DFT results

According to DFT-r2SCAN, sulvanite-type Cu3VTe4 in P-43m has a formation energy of -0.31 eV/atom.

According to DFT-r2SCAN, the Nb2Sr6O11 (001) surface in P1, no. 1 has a surface energy of 1.00 J/m2.

At the DFT-HSE06 level, KClO4 in F-43m, no. 216 shows a calculated band gap of 7.08 eV. Measurements on KClO4 (Pnma) find a band gap of 6.0 eV (approximate value).

At the DFT-r2SCAN level, Bi2Cu(SeO3)4 in P21/c shows a bulk modulus of 41 GPa.

At the r2SCAN+U level, CuLu3O6 in P-1, no. 2 shows an electronic permittivity of 6.07, a lowest optical vibration at Γ of 82 cm⁻¹, a highest vibration at Γ, with the longitudinal shift of 657 cm⁻¹, a lowest polar vibration of 82 cm⁻¹ and a static birefringence of 1.169.

At the Boltzmann equation in r2SCAN+rVV10, with Ge's mass set to 40.1 level, Sc2GeTe4 in C2/m, no. 12 (temperature: 300, mass of: Ge, mass: 40.1) shows a mean lattice thermal conductivity at 300 K by the Boltzmann equation in r2SCAN, with one element's mass changed of 1.66 W/(m K), a lattice thermal conductivity in its best direction at 300 K by the Boltzmann equation in r2SCAN, with one element's mass changed of 2.25 W/(m K), a lattice thermal conductivity in its worst direction at 300 K by the Boltzmann equation in r2SCAN, with one element's mass changed of 1.25 W/(m K), a ratio of the best direction's lattice thermal conductivity to the worst's at 300 K by the Boltzmann equation in r2SCAN, with one element's mass changed of 1.80, a mean lattice thermal conductivity with one isotope of each element at 300 K by the Boltzmann equation in r2SCAN, with one element's mass changed of 1.67 W/(m K) and a mean width of the phonons, as a share of their frequency, at 300 K by the Boltzmann equation in r2SCAN, with one element's mass changed of 4.27 %.

According to HSE06+D3, barite-type BaSeO4 has a formation energy of -1.85 eV/atom. Experimentally, it has a formation enthalpy of -280 kcal/mol (298 K).

At the DFT-r2SCAN level, ZrGeSb in P4/nmm, no. 129 shows a volume of 21.2 Å³/atom.

At the r2SCAN+U level, FeMnBiSrO6 in R3, no. 146 shows a shear modulus of 83 GPa and a Young's modulus of 212 GPa.

According to DFT-r2SCAN, Rh6NbZr in Fm-3m, no. 225 has a shear modulus of 142 GPa and a Young's modulus of 358 GPa.

According to DFT-r2SCAN, Pd4Cu3Al2 in P-3m1 has a volume of 13.4 Å³/atom.

According to DFT-r2SCAN, the (111) surface of RuPt7 in Fm-3m has a surface energy of 1.72 J/m2.

At the DFT-r2SCAN level, Mn6Co6Ga3Ge in R3m shows a formation energy of -0.24 eV/atom.

According to DFT-r2SCAN, AlSc2N in C2/c, no. 15 (remark: without scattering by electrons; metallic, and in good metals electrons carry most of the heat; the lattice part leaves out scattering by electrons, so may be too high) has a lattice thermal conductivity along a at 300 K by the Boltzmann equation in r2SCAN of 7.22 W/(m K), a lattice thermal conductivity along b at 300 K by the Boltzmann equation in r2SCAN of 6.84 W/(m K), a lattice thermal conductivity along c at 300 K by the Boltzmann equation in r2SCAN of 4.86 W/(m K), a mean lattice thermal conductivity with one isotope of each element at 300 K by the Boltzmann equation in r2SCAN of 6.26 W/(m K) and a lattice thermal conductivity in r2SCAN at 300 K in the best direction of 7.22 W/(m K).

At the DFT-r2SCAN level, Sc2GeSe in I41/amd (temperature: 300) shows a share of the heat-carrying phonons' scattering that is by four-phonon collisions at 300 K by the Boltzmann equation in r2SCAN of 10.0 % and a free path beyond which half of the heat is carried at 300 K by the Boltzmann equation in r2SCAN of 34.2 nm.

According to DFT-r2SCAN, Zr2Hf2O in P-3m1, no. 164 has a bulk modulus of 133 GPa.

According to DFT-r2SCAN, PaHfCo2 in I4/mmm has a volume of 17.4 Å³/atom.

According to DFT-r2SCAN, the FeMnB (010) surface in C2/m, no. 12 has a surface energy of 2.68 J/m2.

At the r2SCAN+rVV10 level, Ti5CN4 in R-3m shows a formation energy of -1.84 eV/atom.

At the DFT-r2SCAN level, SrGeO3 in P-1 shows a lattice thermal conductivity along a at 300 K by the Boltzmann equation in r2SCAN of 1.96 W/(m K), a lattice thermal conductivity along b at 300 K by the Boltzmann equation in r2SCAN of 2.07 W/(m K), a lattice thermal conductivity along c at 300 K by the Boltzmann equation in r2SCAN of 2.18 W/(m K), a free path beyond which half of the heat is carried at 300 K by the Boltzmann equation in r2SCAN of 30.6 nm, a mean lattice thermal conductivity with one isotope of each element at 300 K by the Boltzmann equation in r2SCAN of 2.16 W/(m K) and a share of the heat-carrying phonons' scattering that is by four-phonon collisions at 300 K by the Boltzmann equation in r2SCAN of 6.5 %.

According to DFT-r2SCAN, BaGe2O5 in C2/c, no. 15 has an electrons' distance to the next band at their edge of 0.84 eV, a holes' least distance to the next band, among the states near their edge of 0.00 eV, a hole mass in the lightest direction of 2.38 mₑ, a hole mass in the heaviest direction of 42.15 mₑ, a distance from the holes' edge to the other spin's of 0.00 eV and a holes' distance to the next band at their edge of 0.04 eV.

At the DFT-HSE06 level, CdNa6Cl8 in Fm-3m, no. 225 shows a calculated least direct gap of 5.60 eV.

According to optB86b-vdW, Tb2CI2 in P-3m1, no. 164 (remark: 4f moments left out) has a magnetic moment of 0.00 μB/atom.

According to DFT-r2SCAN, Ti2AlB2 in P-6m2 has a density of 3.99 g/cm³, an energy above competing phases of 17 meV/atom, a cohesive energy of 5.90 eV/atom and a states at Fermi level of 0.30 per eV per atom.